First-principles data

crystal, case, theory, remark, result
low-density amorphous InGaZnO4 (5.53 g/cm³), "O atom (bonded to 3 In and 1 Zn; 3.25 Å from the defect) at an O vacancy holding two H (charge +2; as one H on metal and a hydroxyl; the missing O was bonded to 3 In and 1 Ga; nearest metals Ga at 1.9 Å, In at 2.3 Å, In at 2.4 Å, In at 2.6 Å and In at 3.5 Å)", HSE06 on r2SCAN geometries, such values missed their lab check; a learned potential made the glass; includes a lasting rearrangement of the glass, ¹⁷O QCC (C_Q) -1.70 MHz
"dehydrated a-SiO2 (strained, exposed Si sites, 1.4 free OH nm⁻²)", "C atom (bonded to 3 H and O) of intact adsorbed Hf(MeCp)2Me(OMe), surface coverage 0.69 nm⁻²", HSE06 ΔSCF on r2SCAN+rVV10 geometries, "its lab check passed, but had no case like this; one small patch, and a learned potential made the glass; the surface is metastable, as it has a lower form", C 1s XPS peak position on a binding-energy scale zeroed at the adsorbate-free surface's vacuum level and calibrated with one measured line 291.96 eV